DFT results

With PBEsol on HSE06 geometries, we obtain for a nearest-neighbor W_Hf–Va_Hf pair in monoclinic hafnium(IV) oxide (space group P21/c) (charge -1, spin 1/2, about C1 symmetry, nucleus: Hf with 7 O at 2.05 to 2.21 Å, 2.11 Å from the atom with the most spin) (remark: this charge is never the stable one) an integrated spin magnetization in the atom's Voronoi volume of -0.014 electrons. Calculations on sulfur substituting for carbon next to vanadium substituting for silicon in 4H-carborundum (space group P63mc) (4H polytype, charge +2, spin 1/2, on the quasi-cubic site of C and the quasi-cubic site of Si, about Cs symmetry, nucleus: Si with 4 C at 1.87 to 1.90 Å, 3.19 Å from the atom with the most spin, mean of 2 alike) with DD-PBE0 on HSE06 geometries yield an integrated spin magnetization in the atom's Voronoi volume of 0.003 electrons.